First-principles data

## ZrTiS2Se2 [P-3m1, No. 164], Bi substituting for Se, 1 out of 8
PBE+D3(BJ) results
N(E) within ~0.4 eV of E_F: 0.414 states/eV per atom

## Li2BaMgP2O8 [P-3]
PBEsol+D3 results
electron band mass: 0.48 m0

## rock-salt HfC [Fm-3m, No. 225], (110) surface plane, 9.7 Å thick film
PET-OMat-S (machine-learned potential) results
surface energy per unit area: 3.32 J m-2
measured: HfC (phase not stated): mean surface energy = 2.13 J/m² (1723 K, multiphase equilibrium)

## 2H-GaAs, (11-20) surface plane, 6.0 Å thick film
DFT-PBEsol results
surface energy per unit area: 0.65 J m-2
measured: GaAs (F-43m): surface energy = 0.87 J/m² ((110) face, fracture energy, fracture experiments)

## Co3B [Pnma], (001) surface, 10.9 Å film
DFT-PBEsol results
magnetic moment per atom: 0.87 Bohr magnetons per atom

## NiAs-type VP, (10-10) surface plane, 5.3 Å thick film
rVV10 results
N(E) within ~0.2 eV of E_F: 0.999 states/eV per atom

## InGaZnO4 [R3m, No. 160], (11-20) surface plane, 8.3 Å thick film
PBE+D3(BJ) results
remark: doubtful: it includes the strain energy of another functional's geometry
surface energy per unit area: 1.28 J m-2

## InGa2As3 [Imm2], (100) surface, 8.2 Å film
DFT-PBEsol results
electron affinity χ: 3.97 eV

## Na3I2Br [P-6m2, No. 187], (11-20) surface plane, 4.3 Å thick film
r2SCAN+D4 results
electron affinity χ: 2.06 eV

## CuPt-ordered InGaSb2, (11-20) surface plane, 4.4 Å thick film
DFT (LDA) results
surface energy per unit area: 0.48 J m-2

## Na2SeO3 [P321, No. 150]
DFT-PBE results
remark: doubtful: it includes the strain energy of another functional's geometry
E_f: -1.40 eV atom⁻¹
measured: Na2SeO3 (P21/c): formation enthalpy = -958.6 kJ/mol (298 K)

## WTi7N8 [P-3m1, No. 164]
DFT-PBEsol results
N(E) within ~0.4 eV of E_F: 0.536 states/eV per atom